First-principles data

Calculations on SrMgIrO6 (space group P312, no. 149) with DFT-PBEsol yield a D(E) averaged from about 0.2 eV below to about 0.2 eV above E_F of 0.593 states/eV per atom, an isotropic shear modulus μ (Hill approximation) of 33.73 GPa, an isotropic Young's modulus in the Voigt–Reuss–Hill (VRH) scheme of 89.11 GPa, a single-crystal elastic constant C11 of 149.7 GPa, a single-crystal elastic constant C12 of 78.52 GPa and a single-crystal elastic constant C13 of 57.48 GPa. Calculations on VWRhPt (space group Pmmm, no. 47) with MS-PBEl yield a D(E) averaged from about 0.4 eV below to about 0.4 eV above E_F of 0.583 states/eV per atom. With PET-OMat-S (machine-learned potential), we obtain for a neutral Mo antisite on the Te site (MoTe) in TaMoS3Te (space group Imm2, no. 44) (pure-element reservoirs, 24-atom supercell) (remark: doubtful: it includes the strain energy of another functional's geometry) a defect formation energy of 2.45 eV. Calculations on Ag replacing Ni (AgNi) in Pt7Ni (space group Fm-3m, no. 225) (site fraction 1/4) with r2SCAN+rVV10 yield a D(E) averaged from about 0.4 eV below to about 0.4 eV above E_F of 1.191 states/eV per atom, a spin polarisation of the electronic states near the Fermi level of -21.58 %, a total magnetic moment per cell of 7.749 μ_B and a largest local spin magnetic moment μ_spin of 1.142 μ_B. With r2SCAN+rVV10, we obtain for alpha-LiN3 a formation energy from the elements of -0.21 eV atom⁻¹. When LiN3 (C2/m) is measured, the formation enthalpy is 10.8 kJ/mol, or 0.028 eV/atom (298 K). With DFT-r2SCAN, we obtain for a neutral missing Zr atom (VZr) in Hf2ZrC3 (space group P-3m1, no. 164) (36-atom supercell) a D(E) averaged from about 0.4 eV below to about 0.4 eV above E_F of 0.283 states/eV per atom. Calculations on BaGa2Ge2(100) (space group I4/mmm, no. 139) (d_slab = 4.5 Å) with DFT-HSE06 yield a vacuum work function of 3.57 eV. With r2SCAN+SOC, we obtain for WTi5C4Si2 (space group P3m1, no. 156) a D(E) averaged from about 0.4 eV below to about 0.4 eV above E_F of 0.295 states/eV per atom. With HISS, we obtain for the (110) surface of Fe3GaAl2 (space group P4/mmm) (8.1 Å film) a magnetic moment of 1.33 μB/atom. Calculations on Au replacing Pd (AuPd) in Sc2Pd2Ge (space group C2/c, no. 15) (site fraction 1/12) with optB88-vdW yield a D(E) averaged from about 0.4 eV below to about 0.4 eV above E_F of 0.574 states/eV per atom. With DFT-r2SCAN, we obtain for S replacing F (SF) (next to 1 Zn) in Fr2ZnF4 (space group I4/mmm, no. 139) (site fraction 1/20) an energy of substitution of 5.50 eV. With AM05, we obtain for YHfNi2Al4(010) (space group Amm2, no. 38) (d_slab = 6.1 Å) a vacuum work function of 3.76 eV. Calculations on TiTaGe (space group P-62m, no. 189) with MACE-MPA-0 (machine-learned potential) yield a formation energy from the elements of -0.50 eV atom⁻¹. Calculations on the (001) surface of LaIrIn2 (space group Cmcm) (16.3 Å film) with DFT-PBEsol yield a vacuum work function of 3.89 eV. Calculations on S replacing N (SN) (next to 3 Al and 3 Y) in Y3Sc2Al2N7 (space group C2/m, no. 12) (site fraction 1/21) with DFT-r2SCAN (remark: doubtful: it includes the strain energy of another functional's geometry) yield an energy of substitution of 0.39 eV. Calculations on CaCd3O2S2 (space group Pmm2, no. 25) with MVS yield an electron effective mass of 0.21 m_e. Calculations on Sc2CrC2(001) (space group C2/m, no. 12) (d_slab = 22.0 Å) with DFT-HSE06 (remark: doubtful: it includes the strain energy of another functional's geometry) yield a surface energy σ of 2.15 J/m². With DFT-PBEsol, we obtain for Zr4CuNi (space group I422, no. 97) a calculated E_gap of 0.00 eV. Calculations on a neutral Se-on-Nb antisite in LiAg2NbSe4 (space group P-42m) (32-atom cell, from the pure elements) with DFT-r2SCAN yield a defect formation energy of 5.94 eV. With r2SCAN+SOC, we obtain for PrAsTe (space group Pnma, no. 62) a magnetic moment of 0.67 μB/atom. With DFT-r2SCAN, we obtain for a neutral C vacancy (next to 6 Ti) in Ti6VMoC4 (space group R3m) (24-atom cell) a D(E) averaged from about 0.4 eV below to about 0.4 eV above E_F of 0.809 states/eV per atom. With r2SCAN+SOC, we obtain for Sr3Au2Ga4 (space group C2/m, no. 12) a D(E) averaged from about 0.2 eV below to about 0.2 eV above E_F of 0.471 states/eV per atom. Calculations on MgTi5 (space group P-6m2) with r2SCAN+rVV10 yield a D(E) averaged from about 0.4 eV below to about 0.4 eV above E_F of 1.071 states/eV per atom. Calculations on W replacing Nb (WNb) in NbPt6In (space group P4/mmm, no. 123) (site fraction 1/4) with DFT-r2SCAN yield an energy of substitution of 2.31 eV.